First-principles data

| compound | space group | functional | result |
|---|---|---|---|
| (H5O2)2(SO4) | P-421c | r2SCAN+rVV10 | slope of Eg versus pressure 161 meV/GPa; calculated bandgap volume deformation potential αV -2.29 eV; bulk modulus −V(∂P/∂V) 14.2 GPa |
| NiB2S4O16 | C2/c | r2SCAN+U | slope of Eg versus pressure 80.5 meV/GPa; calculated bandgap volume deformation potential αV -2.85 eV; calculated derivative of the smallest direct gap with respect to ln V -3.37 eV; slope of ln(magnetic moment) vs. ln(volume) -0.03; bulk modulus −V(∂P/∂V) 35.4 GPa |
| C20H16Br2 | P-1 | r2SCAN+rVV10 | slope of Eg versus pressure -140 meV/GPa; calculated bandgap volume deformation potential αV 1.58 eV; calculated derivative of the smallest direct gap with respect to ln V 1.06 eV; bulk modulus −V(∂P/∂V) 11.3 GPa |
| In2SnSe4 | P-42m | r2SCAN+rVV10 | slope of Eg versus pressure -67.8 meV/GPa; calculated bandgap volume deformation potential αV 1.94 eV; calculated derivative of the smallest direct gap with respect to ln V 2.99 eV; bulk modulus −V(∂P/∂V) 28.5 GPa |
| B4TeO8 | C2/c | r²SCAN | slope of Eg versus pressure 45.0 meV/GPa; calculated bandgap volume deformation potential αV -6.08 eV; calculated derivative of the smallest direct gap with respect to ln V -6.75 eV; bulk modulus −V(∂P/∂V) 135 GPa |
| NiC8H12S4 | P-1 | r2SCAN+rVV10 | slope of Eg versus pressure -136 meV/GPa; calculated bandgap volume deformation potential αV 1.55 eV; calculated derivative of the smallest direct gap with respect to ln V 1.55 eV; bulk modulus −V(∂P/∂V) 11.4 GPa |
| AgAuAl2Te4 | I-4 | r2SCAN+rVV10 | slope of Eg versus pressure 81.3 meV/GPa; calculated bandgap volume deformation potential αV -4.42 eV; calculated derivative of the smallest direct gap with respect to ln V -4.42 eV; bulk modulus −V(∂P/∂V) 54.4 GPa |
| Sr2Ca(BO3)2 | R-3m | r²SCAN | slope of Eg versus pressure 56.5 meV/GPa; calculated bandgap volume deformation potential αV -5.13 eV; calculated derivative of the smallest direct gap with respect to ln V -5.13 eV; bulk modulus −V(∂P/∂V) 90.9 GPa |